First-principles data

[optB88-vdW] GaCrSe₃ [Cmc2₁, No. 36]: largest on-site spin moment = 2.977 μB
[optB88-vdW] LuY₇AsP₃Te₄ [C2/m, No. 12], large pair separation: electronic DOS in a window of about ±0.4 eV centered on the Fermi energy = 0.368 states/eV per atom
[HSE06] CuAgZr [P-6m2, No. 187], neutral interstitial carbon atom, 36 atoms per supercell, pure elements as reference (remark: doubtful: it includes the strain energy of another functional's geometry): formation enthalpy = 1.54 eV
[PET-OMat-S (machine-learned potential)] L12 Cu₃Au [Pm-3m, No. 221], hafnium incorporated on the gold sublattice, 1-in-8 replacement: substitution energy = 0.18 eV
[HSE12+SOC] Al₃GaSc₂N₆ [P4mm, No. 99], indium incorporated on the aluminum sublattice (site 3 of 3), 1-in-12 replacement: computed largest gap near EF = 2.310 eV, computed HOMO-LUMO energy gap ΔEHL = 2.310 eV
[HSE12] Pd₃PtSb [C2/m, No. 12]: electronic DOS in a window of about ±0.4 eV centered on the Fermi energy = 0.361 states/eV per atom
[r2SCAN] PdHf₂Si₂ [Immm, No. 71], aluminum incorporated on the silicon sublattice, 1-in-16 replacement: substitution energy = 0.88 eV
[SOGGA11] Al₃Ni₅ [Cmmm, No. 65] (remark: doubtful: it includes the strain energy of another functional's geometry): ΔEf = -0.49 eV atom⁻¹
[HSEsol] CrMgO₃(10-11) surface [R-3, No. 148], 8.2-Å-thick slab: net spin moment = 0.40 μB per atom
[WC] MoTa₂N₃(010) surface [Pmc2₁, No. 26], 8.9-Å-thick slab: computed band-gap energy = 0.00 eV
[PBEsol] Cu₅Ni₆W [Cmmm, No. 65]: ΔEf = 0.00 eV atom⁻¹
[TM] RuMo₂Se₄ [P-1, No. 2], tellurium incorporated on the selenium sublattice (site 4 of 4), 1-in-16 replacement (remark: doubtful: it includes the strain energy of another functional's geometry): substitution energy = 0.59 eV
[WC] SnPb₂TeSe₂ [Cm, No. 8] (remark: doubtful: it includes the strain energy of another functional's geometry): ΔEf = -0.48 eV atom⁻¹
[HISS] AgKCsSb(110) surface [Ama2, No. 40], 12.8-Å-thick slab (remark: doubtful: the gap is so narrow that the bands may be crossed or inverted): computed band-gap energy = 0.11 eV
[PBEsol] AlCo₅MoTa [Amm2, No. 38], neutral aluminum-on-cobalt antisite (site 3 of 3), 32 atoms per supercell, pure elements as reference: formation enthalpy = 0.29 eV
[TASK] MnZrSr₂O₆ [Fm-3m, No. 225] (remark: not the ground state): net spin moment = 0.30 μB per atom
[AM05] Mg2PtAg2Pd [Pm] (remark: doubtful: it includes the strain energy of another functional's geometry): energy of mixing ΔE_mix (reference states: Mg₂PtPd₃ and Mg₂PtAg₃, both in space group Cmmm) = -18.47 meV per atom
[r2SCAN] VTl₂F₆ [Fm-3m, No. 225], neutral native fluorine interstitial, calculated in a cell of 36 atoms: spin polarisation near the Fermi level = 96.05 %, total magnetic moment per cell = 3 μB, largest on-site spin moment = 0.758 μB
[PBEsol] Cu₉YMg₂ [R-3m, No. 166]: ΔEf = -0.17 eV atom⁻¹
[PBEsol] Pd₂MgSr(11-20) surface [R-3m, No. 166], 6.8-Å-thick slab: electronic DOS in a window of about ±0.2 eV centered on the Fermi energy = 0.515 states/eV per atom
[optB88-vdW] Al₂CuAgSe₄ [Amm2, No. 38]: average electron effective mass = 0.11 m_e
[DD-RSH-CAM] CdIn2O4 [I41/amd], As substituting for In, 1 in 8: computed largest gap near EF = 2.017 eV, computed HOMO-LUMO energy gap ΔEHL = 2.017 eV
[r2SCAN] Sn₂Pd₄La(001) surface [P4₂/mnm, No. 136], 4.2-Å-thick slab: electronic DOS in a window of about ±0.2 eV centered on the Fermi energy = 1.034 states/eV per atom
[r2SCAN] Al₃AuY₃Si₂(10-10) surface [P-62m, No. 189], 17.9-Å-thick slab: work function φ = 2.80 eV
[AM05] TeSe(001) surface [P2₁2₁2₁, No. 19], 16.8-Å-thick slab: electron affinity (EA) = 4.08 eV
[v2-sregTM] half-Heusler BiPdYb(110) surface, 9.4-Å-thick slab: electronic DOS in a window of about ±0.2 eV centered on the Fermi energy = 0.764 states/eV per atom
[WC] MgTi5Ni6 [C2/m], neutral Ti vacancy (site 2 of 3), 24-atom cell: electronic DOS in a window of about ±0.4 eV centered on the Fermi energy = 0.963 states/eV per atom
[HSE06] ZrHf₅C₃N₃ [Amm2, No. 38], sulfur incorporated on the nitrogen sublattice (next to 5 Hf and 1 Zr), 8.33% S-doped: electronic DOS in a window of about ±0.4 eV centered on the Fermi energy = 0.180 states/eV per atom
[MACE-MPA-0 (machine-learned potential)] L1₂-ordered AgPd₃: ΔEf = -0.03 eV atom⁻¹
[LAK] CdTl₂GeS₄(100) surface [I-42m, No. 121], 11.5-Å-thick slab: computed minimum direct band gap = 1.693 eV
[MS1] Sc₂Y₂CSb₂(100) surface [I4/mmm, No. 139], 11.1-Å-thick slab (remark: doubtful: it includes the strain energy of another functional's geometry): surface energy per unit area = 1.08 J m⁻²
[r2SCAN] Ba3Au2Zn2P4 [P-3m1], Hg substituting for Zn, 1 in 8: substitution energy = 0.68 eV